Computed values

Calculations on an isolated Mg adatom on the bare InAs(110) surface with transition-state theory on rev-vdW-DF2 with r2SCAN+rVV10's prefactor (remark: the same calculation in r2SCAN+rVV10 missed its lab check on barriers; the adatom is metastable, as it's lower once it enters or rearranges the surface) yield a hopping rate per path in the easiest direction at 25 °C of 130 s⁻¹, a hopping rate per path in the easiest direction at 100 °C of 17000 s⁻¹, a hopping rate per path in the easiest direction at 250 °C of 4.7e+06 s⁻¹ and a hopping rate per path in the easiest direction at 400 °C of 1.1e+08 s⁻¹.

With PBE0-D3(BJ) on r2SCAN+rVV10 geometries, we obtain for the reaction Zn-O + H2 → Zn-H + H-O of one molecule with one Zn-O bond in InGaZnO4 (amorphous) (lowest value found among bonds of this type) (remark: barely checked against measurements; a learned potential made the glass; probably about 0.2 eV too low, to judge by coupled cluster on molecules; the search is unsure in glasses with a metal; reducing the cations instead may be far more favourable) a transition-state energy relative to the gas-phase molecule and pristine glass of 0.90 eV.

Calculations on Al on La's site next to Hf on La's site in hexagonal La2O3 in P-3m1 (charge -1, C1 symmetry, local vibrational mode: the highest of 4 found about its light atoms, mainly a stretch of O-Al) with RPBE at r2SCAN's lattice (remark: its lab check passed, but had no case like this) yield a harmonic wavenumber of 707 cm-1.

Calculations on C-site vanadium in zinc blende SiC (defect charge +1, 2S = 2, off-center V (vacancy-interstitial-like geometry), n_def = 1×10²⁰ cm⁻³, phonon-carrier scattering not included) with r2SCAN + T-matrix and Boltzmann transport (remark: this method missed its lab check on dopants that give free carriers; leaves out scattering by the defect's spin or reorientation; may not be converged in the phonon mesh) yield a lattice thermal conductivity κL at 300 K in the mass-only approximation for defect scattering of 292 W m-1 K-1.

Calculations on the Rh(CH2CHCH2)(CO)2* + O* → Rh(CH2CHCH2)(CO)* + CO2* step on the (100) surface of Rh with r2SCAN+rVV10//rev-vdW-DF2 (remark: this method puts whole depositions too far uphill) yield a reaction energy relative to isolated adsorbed species, without coadsorbate interactions of 0.40 eV.

Calculations on Tl-doped InP (F-43m, 6.25% of In sites substituted, 1.2×10²¹ cm⁻³) (periodically arranged neutral impurities, cell dimensions from r2SCAN+rVV10 for the undoped crystal, no spin-orbit interaction) with TASK on r2SCAN geometries (remark: not checked against measurements) yield a number of free charge carriers in the host bands per impurity atom of 0.00.

Calculations on an O–O defect pair (O_P–O_P) in zinc blende InP (charge +1, spin 1/2, about Cs symmetry, nucleus: P with 4 In at 2.55 to 2.58 Å, 6.14 Å from the atom with the most spin) with DD-PBE0 on HSE06 geometries (remark: this charge is never the stable one) yield a spin density integrated over the atom's Voronoi cell of 0.010 electrons.

Calculations on I at a vacancy trap on the Si sublattice of CoSi in P213, #198 (I with 7 Co and 6 Si neighbors) with r²SCAN yield a closest I-Co contact of 2.39 angstrom, a closest I-Si contact of 2.84 angstrom and a distance from I to the nearest ideal Si lattice site (vacant) of 0.01 angstrom.

With r2SCAN molecular dynamics, we obtain for one impact of a neutral 5 eV Cl atom on clean (100) surface of TiN (polar angle 0°, impact parameter 1.08 Å relative to the outermost N and 1.12 Å relative to Ti 0.2 Å below the top, 0 K, depth referenced to the highest host atom (negative above)) (remark: one trajectory, not a mean) a change in potential energy ΔU at t = 1.3 fs of -2.83 eV, a change in potential energy ΔU at t = 10.8 fs of -3.32 eV, a change in potential energy ΔU at t = 20.3 fs of -2.97 eV, a change in potential energy ΔU at t = 34.3 fs of 2.63 eV, a change in potential energy ΔU at t = 58.7 fs of 1.03 eV and a change in potential energy ΔU at t = 75.8 fs of 0.21 eV.

Calculations on K on Ru's site in amorphous Ru70Ta30 (mean over sites) with r²SCAN (remark: not checked against measurements; a learned potential made the glass; only 1 site gave a value; sites were chosen for an easy hop of the host's atom) yield an Em into a neighbouring V_Ru of 0.32 eV.

Calculations on vacancy-assisted K migration in ZrC in Fm-3m, #225 (Zr-site species + V_Zr pair, chemical-potential range cut off by elemental precipitation or spontaneous vacancies, stability against other compounds not imposed) with r²SCAN (remark: this method missed its lab check; a lower path may be missing; diffusion in real samples may be far faster) yield an activation energy of diffusion with equilibrium vacancies, Zr-rich of 7.52 eV and an activation energy of diffusion with equilibrium vacancies, C-rich of 6.38 eV.

With BEEF-vdW on rev-vdW-DF2 geometries, we obtain for an ordered monolayer of the phosphonic acid C6H7O3P (R-PO(OH)2 → RPO3H* + ½ H2, R = phenyl) on bare Cu(110) (remark: not checked against measurements; a thicker slab binds a little more weakly; a small difference, which magnifies errors; at one density or more, a proton has passed between the heads, so the equation gives their average form) a ΔE per added molecule (3.72 → 4.46 molecules/nm², ΔE < 0 favorable) of -0.6 eV.

With HSE, we obtain for a Sc–vacancy defect pair (Sc_Al–V_N) in wurtzite AlN in P63mc, #186 (charge -2, spin 1/2, about C1 symmetry, nucleus: Sc with 3 N at 2.13 to 2.18 Å, part of the defect and with the most spin) (remark: transition-metal guests' couplings missed their lab check; the orbital term is left out, and may be large) an A(⁴⁵Sc) principal value of smallest magnitude of -14.9 MHz, a ⁴⁵Sc A-tensor principal component of intermediate magnitude of 17.0 MHz, a largest-magnitude principal value of the ⁴⁵Sc hyperfine tensor of 89.4 MHz and a core-polarization contribution to the ⁴⁵Sc isotropic hyperfine coupling constant of -40.9 MHz.

Calculations on the reaction GeCl3* + H* → GeCl2* + HCl(g) (elimination from an adsorbed fragment; the group's Cl leaves with the other site's H) at neighbouring atoms of two dimers in one row (Ge-GeCl3 and Ge-H) on 2×1-reconstructed Ge(001), otherwise H-terminated (2.56 nm² surface cell) with rev-vdW-DF2//r2SCAN+rVV10 (remark: not checked against measurements; its electronic state is in doubt; the path's product lies well above the lowest) yield a reverse reaction barrier relative to the adsorbed product state of -0.03 eV.

With B3LYP-D4/C-PCM, we obtain for Si-H bond oxidation by H2O2 with HCl in aqueous solution, SiH(GeH3)2-H cluster model of SiGe (3 extra explicit H2O, preassociated etchant at 1 mol/L, concerted oxidation) (remark: this method missed its lab check) a free energy rise between the two structures that determine the ωB97M-V barrier (25 °C) of 114.7 kJ/mol.

With r2SCAN on HSE06 geometries, we obtain for Sn-site Rh in cassiterite (SnO2) (charge 0, spin 1/2, about D2h symmetry, nucleus: O with 1 Rh at 2.01 Å and 2 Sn at 2.06 to 2.07 Å, 2.01 Å from the atom with the most spin, mean of 4 alike) (remark: in a test radical the isotropic part was over 25% off the all-electron value) an isotropic hyperfine parameter a for ¹⁷O of -3.78 MHz and a ¹⁷O anisotropic HFCC A_aniso (A∥ = A_iso + 2A_aniso) of -5.99 MHz.

Calculations on a Si atom (in SiH3; bonded to 3 H, and to Cl of the surface) of reacted Si2H6 (split into SiH3 (on Si) and ClH3Si (with Cl from the slab, with no bond to the surface)) on Cl-capped Si(111) with Cl bonded 1:1 to the top-layer Si atoms (at a coverage of 0.87/nm²) with PBEsol ΔSCF on r2SCAN+rVV10 geometries (remark: its lab check passed, but had no case like this; other products may be lower) yield a Si 2p3/2 core ionization energy (relative to the vacuum level of the surface with no adsorbate, calibrated using one experimental peak) of 106.92 eV and a Si 2p3/2 core-level shift with respect to the substrate line of 1.78 eV.

With r2SCAN with semicore states, we obtain for an O atom (bonded to 4 In at 2.12 to 2.55 Å) in a-In2O3 (quenched, defect-free, sample ID 5) (remark: such values missed their lab check; a learned potential made the glass) an oxygen-17 quadrupolar coupling C_Q of -1.75 MHz.

Calculations on a Fe–Li defect pair (Fe_Ga–Li_Ga) in beta-Ga2O3 (charge 0, spin 5/2, on the Ga site with 4 O at a mean 1.84 Å and the Ga site with 6 O at a mean 2.00 Å, about C1 symmetry, nucleus: Ga with 6 O at 1.92 to 2.09 Å, 5.61 Å from the atom with the most spin) with HSE (remark: the isotropic part lacks core polarization) yield an A_iso(⁶⁹Ga) of -12.4 MHz and an anisotropic part (A∥ − a_iso)/2 of the ⁶⁹Ga hyperfine interaction of -0.17 MHz.

Calculations on Cd on Ga's site next to Zn on Ga's site in wurtzite GaN in P63mc (charge -1, spin 1/2, about C1 symmetry, nucleus: Ga with 4 N at 1.92 to 1.95 Å, 1.92 Å from the atom with the most spin) with HSE yield a ⁶⁹Ga nuclear quadrupole coupling eQV_zz/h of 5.38 MHz, an EFG asymmetry parameter η of 0.53, a spin density integrated over the atom's Voronoi cell of -0.004 electrons, an atomic s spin population ρs (PAW sphere) of -0.005 electrons, a local p-channel spin population (PAW-sphere projection) of -0.010 electrons and a d contribution to the site's PAW-sphere spin magnetisation of 0.009 electrons.

Calculations on Ga-site vanadium in zinc blende GaSb in F-43m, #216 (spin magnetic moments of 2 and 3 μB in charge states 0 and -1, respectively) with r²SCAN (remark: one charge would lose its carrier to a band; this method missed its lab check) yield a charge-state transition level (0/-1) referenced to the VBM of 0.51 eV and a charge-state transition level (0/-1) under the CBM of -0.08 eV.

Calculations on an In atom (bonded to 5 O at 2.05 to 2.34 Å) in amorphous oxide of In and Zn in the atomic ratio 2:1 (quenched, defect-free, sample ID 8) with r2SCAN with semicore states (remark: such values missed their lab check, which had only other elements; a learned potential made the glass) yield a ¹¹⁵In quadrupolar coupling constant C_Q of -265 MHz.

Calculations on a Zn atom (bonded to 4 O at 1.97 to 2.18 Å; 4.5 Å from the defect's centre; 0.9 Å into the amorphous InGaZnO4 from the interface) at an O vacancy with 2 N in place of 2 O beside it (charge +6; 4.0 Å into the amorphous InGaZnO4 from the interface) in a stack of amorphous InGaZnO4 with an amorphous SiO2 overlayer (model #2) with HSE (remark: one small model of the interface; includes a wider rearrangement of the stack; an unsure alignment; atoms move off their sites; the defect has rebonded away from its first site) yield a ground-state IAO charge of Zn of 1.55 e.

Calculations on Ti-site Ca in TiSi2 in Fddd, #70 with r²SCAN yield a q_Bader(Ca) of 1.14 e, a Ca magnetic moment of 0 Bohr magnetons, a relaxation volume of 15.6 Å³, a closest Ca-Si contact of 2.68 angstrom and a closest Ca-Ti contact of 3.22 angstrom.